Simulation summary

| formula | symmetry | case | method | remark | E_f [eV per atom] |
|---|---|---|---|---|---|
| ZrNb3C2N2 | Pm, #6 | - | DFT-PBE | doubtful: it includes the strain energy of another functional's geometry | -0.8 |
| BaSnNb2O6 | P4/mmm | - | PW91 | doubtful: it includes the strain energy of another functional's geometry | -2.4 |
| HgTiO2Cl2 | Pmm2, #25 | - | PBE+D3(BJ) | - | -1.6 |
| LaRh2Ge2 | I4/mmm, #139 | - | DFT (LDA) | - | -0.9 |
| MoSnS2Se2 | - | two-dimensional (2D) nanosheet | PET-MAD-S 1.6 (machine-learned potential) | - | -0.4 |
| In2AlAsSb2 | I-4m2, #119 | - | DFT (LDA) | - | -0.2 |
| MnCoPtNi | Pmmm, #47 | - | DFT (r2SCAN) | doubtful: it includes the strain energy of another functional's geometry | -0.3 |
| PbHgS2 | I4/mcm, #140 | - | PET-OMat-S (machine-learned potential) | - | -0.2 |
| ordered WS1.25Se0.75 | Pm, #6 | Pm order with 46% unlike pairs | PET-OMAD-S+D3(BJ) (machine-learned potential) | - | -0.9 |
| ordered Mo0.5W0.5S2 | P-6m2, #187 | - | DFT (r2SCAN) | doubtful: it includes the strain energy of another functional's geometry | -0.9 |
| WNiP2 | P-3m1 | - | DFT-PBEsol | - | -0.5 |
| MgNi2-type TaCo2 | - | - | MACE-MPA-0 (machine-learned potential) | - | -0.2 |